Calculated properties

According to r2SCAN molecular dynamics, the recoil ejection of Br from the surface of hydroxylated α-Al2O3(0001), with 15.3 bridging OH per nm², then modified (OH replaced by Br: 0.7 per nm²) (kick along the outward normal to the Br atom, which has 1 Br-Al bond to the surface and is outermost, 1.37 nm² cell at 0 K, one trajectory after a recoil of 5.596 eV) has a mag. moment on the Br (atomic spheres, 14.8 fs) of 0.00 μB, a mag. moment on the Br (atomic spheres, 28.3 fs) of 0.00 μB, a mag. moment on the Br (atomic spheres, 43.3 fs) of 0.00 μB, a mag. moment on the Br (atomic spheres, 58.3 fs) of 0.00 μB and a mag. moment on the Br (atomic spheres, 74.8 fs) of 0.00 μB. At the r2SCAN molecular dynamics level, the recoil ejection of Br from the surface of Br-modified Cu(110) (8.4 Br nm⁻² added to the bare surface) (T = 0 K, cell area A = 0.72 nm², E$_{recoil}$ = 3.423 eV, outward and ⊥ surface, outermost Br bound to 2 substrate Cu atoms, single trajectory) (remark: may be off, as the trajectory didn't conserve energy well) shows a mag. moment on the Br (atomic spheres, 21.04 fs) of 0.00 μB, a mag. moment on the Br (atomic spheres, 38.76 fs) of 0.00 μB, a mag. moment on the Br (atomic spheres, 63.13 fs) of 0.00 μB, a mag. moment on the Br (atomic spheres, 86.88 fs) of 0.00 μB, a mag. moment on the Br (atomic spheres, 120.6 fs) of 0.00 μB and a mag. moment on the Br (atomic spheres, 156.47 fs) of 0.32 μB.